When a neutral O interstitial in Na2YAgI6 in R3 (30-atom cell, from the pure elements) is calculated with SCAN (remark: doubtful: it includes the strain energy of another functional's geometry), the ΔEf is -0.8 eV. When neutral antisite Mg on the Ir sublattice (Mg_Ir) in tetragonal MgIr2In in P4/mmm (32-atom supercell, referenced to the pure elements) is calculated with PET-OMat-S (machine-learned potential), the ΔEf is 0.0 eV.